the aqueous cleavage of the Si-O bond of SiF2-O in the ring SiF2O(SiH2O)4 (a cluster model of SiO2) by H3PO4, 3 further explicit waters, etchant at 1 mol/L, associative path | PBE0-D3(BJ)/SMD//B3LYP-D4 (remark: this method missed its lab check) | overall free-energy barrier ΔG‡ (25 °C, largest climb from the reactants or any earlier minimum) 49.8 kJ/mol | lg(k/s⁻¹) per bond from Eyring theory at 25 °C and c(etchant) = 1 mol/L 4.1
the gas-phase dissociation CoH2F⁺ (rearranged) → CoHF⁺ + H | ωB97M-V//ωB97X-D3(BJ) (remark: not checked against measurements; spin-contaminated) | dissociation energy D_0 4.10 eV
gaseous ReH3⁺, quartet, cation of: rhenium trihydride | PBE0-D3(BJ)//ωB97X-D3(BJ) | spin-state splitting E_sextet − E_quartet (no ZPE) 0.18 eV
clean a-InGaZnO4 surface, etch step *ZnF + HF(g) → *ZnF-F + H (on 1 O) (HF splitting its H-F bond; once the site has reacted with 1 HF), at a site with one Zn that starts bonded to F at 1.96, O at 1.96, O at 1.98 and O at 2.04 Å, 1.16 nm² cell | r2SCAN+rVV10 (remark: one patch of a glass that a learned potential made; the reference surface relaxed to a lower form) | ΔE_ZPE of adsorption into the pre-reaction state 0.05 eV | ΔZPE of reaction, from isolated reactants to product 0.06 eV
OH-terminated amorphous SiO2 (4.1 OH nm⁻²), band of the Si-O stretch of OH bonded to Si (mixed with the motion of the slab's own bonds; the higher in wavenumber of 2 such; one mode per cell) at the reacting site before the step O-H* + SiPh(OMe)3 → O-SiPh(OMe)2* + MeOH, 1.5 nm² surface cell | r2SCAN+rVV10 (remark: such values missed their lab check in r2SCAN+rVV10; one small patch, and a learned potential made the glass) | band position (harmonic approximation) 964 cm⁻¹ | harmonic wavenumber ν̃ of the deuterated analogue (D instead of H) 944 cm⁻¹
H interstitial in amorphous In-Ga-Zn-O (In:Ga:Zn = 1:2:1), charge state -1, hydroxyl group, bonds O–Ga 2.05 Å, O–Zn 2.07 Å, O–In 2.28 Å, nearest H···O contact 2.34 Å | DFT-r2SCAN (remark: a learned potential made the glass; this method's wavenumbers just missed their lab check) | harmonic O–H bond-stretching wavenumber 3684 cm⁻¹ | O–H bond length 0.970 angstrom | Bader charge of H 0.57 e
pseudomorphic Pt on clean TiC(100) | rev-vdW-DF2 (remark: the same calculation in r2SCAN+rVV10 missed its lab check on wetting) | wetting energy per atom for monolayer 1 (relative to unstrained bulk metal, negative if wetting is favorable) 0.25 eV | layer-resolved formation energy per atom, ML 2, relative to unstrained bulk metal -0.01 eV | layer-resolved formation energy per atom, ML 3, relative to unstrained bulk metal 0.18 eV | Δγ for the first monolayer, bulk-metal reference 0.42 J m-2
In-Ga-Zn oxide (amorphous, 2:2:1 metal atomic ratio), Ga atom (bonded to 5 O; 2.55 Å from the defect) at interstitial H (charge +1; as a hydroxyl; nearest metals Ga at 2.3 Å, Ga at 2.5 Å, Ga at 2.5 Å, In at 2.6 Å and Zn at 3.0 Å) | DFT-r2SCAN (remark: not checked against measurements; a learned potential made the glass; without the cell's charged background, about 0.2 eV higher per unit of positive charge; with the core hole its sign may differ) | Ga 1s BE shift (initial state only) vs. mean Ga BE of the defect-free film 0.11 eV | Ga 1s binding energy shift without final-state effects, relative to the same atom in the absence of the defect 0.45 eV